According to r²SCAN, EuNi2Si2 (I4/mmm) has a reflectivity at 450 nm of 34 %, a reflectivity at 550 nm of 40 %, a reflectivity at 633 nm of 48 % and a reflectivity at 650 nm of 51 %.

According to r²SCAN, Zr2CuAs (Amm2) has a reflectivity at 450 nm of 48 %, a reflectivity at 550 nm of 46 %, a reflectivity at 633 nm of 44 % and a reflectivity at 650 nm of 44 %.

According to r²SCAN, Rb2YZn3F12 (R-3m) has a reflectivity at 450 nm of 2 %, a reflectivity at 550 nm of 2 %, a reflectivity at 633 nm of 2 % and a reflectivity at 650 nm of 2 %.

According to r²SCAN, La2CoN3 (Immm) has a reflectivity at 450 nm of 29 %, a reflectivity at 550 nm of 29 %, a reflectivity at 633 nm of 30 % and a reflectivity at 650 nm of 30 %.